Task: estimate the transition-state theory on HSE06-D3(BJ)//r2SCAN+rVV10 result for methoxo(methyl)bis(methylcyclopentadienyl)hafnium adsorbed on amorphous Ta2O5 with 4.7 OH per nm² (1.27 nm² cell) (remark: not checked against measurements; one patch of a glass that a learned potential made; the adsorbed molecule has a nearly broken bond; the slab has a lower form).
Answer: Arrhenius desorption activation energy of the intact molecule at 250 °C 1.96 eV, log10 of the molecular desorption rate constant in s⁻¹ at 150 °C -1.6, log10 of the molecular desorption rate constant in s⁻¹ at 250 °C 2.9, log10 of the molecular desorption rate constant in s⁻¹ at 350 °C 5.9 and log10 of the molecular desorption rate constant in s⁻¹ at 450 °C 8.1

Q: What does r2SCAN+rVV10 give for HF-treated amorphous HfO2 (bare before treatment, 10.0 HF/nm² adsorbed) (1.20 nm² cell) (remark: a rebuilt layer, which a real surface needn't reach; from a provisional projection; one patch of a glass that a learned potential made)?
A: The back-bond strength as mean ICOHP before modification, Hf–O bonds that stay intact at surface Hf bonding to 1 added F is -4.66 eV and the mean ICOHP of the intact Hf–O back bonds after modification, for surface Hf bonded to 1 added F is -4.52 eV.

Q: What does r2SCAN ΔSCF on r2SCAN+rVV10 geometries give for a surface Co atom (bonded to 9 Co, and to Si and Cl of the adsorbate; 0.1 Å above the adsorbate-free surface's top heavy atom) beside reacted SiHCl3 (split into Cl2Si (on Co), H (on Co) and Cl (on Co)) on bare Co(0001) (coverage 1.19 per nm²) (remark: its lab check passed, but had no case like this; its calibration, in a metal, may not carry over; other products may be lower; about the mean of a spin-split line)?
A: The cobalt 2p3/2 electron binding energy below the Fermi level after calibration against a single experimental peak is 778.30 eV.

Task: estimate the r2SCAN ΔSCF on HSE06 geometries result for a Ga atom (bonded to 5 O at 1.82 to 1.99 Å; 2.0 Å into the β-Ga2O3 from the interface) in a stack of a-SiO2 on (001)-oriented β-Ga2O3 (remark: atoms' shifts narrowly missed their lab check; one small model of the interface).
Answer: Ga 2p core-level shift (CLS) referenced to the mean binding energy within the β-phase Ga2O3 0.73 eV